Computed values

## a-In-Ga-O (cation ratio In:Ga = 2:1), In atom (bonded to 6 O; 2.77 Å from the defect) at interstitial H (charge -1; as a hydroxyl; nearest metals In at 2.6 Å, In at 2.8 Å, In at 2.8 Å, In at 2.8 Å and Ga at 2.8 Å)
r2SCAN results
remark: such values missed their lab check, which had only other elements; a learned potential made the glass; metals trap two of the electrons, and in HSE06 such forms are almost never as stable as charge +1; includes a lasting rearrangement of the glass
quadrupole coupling C_Q of ¹¹⁵In: -69 MHz
field-gradient asymmetry η: 0.42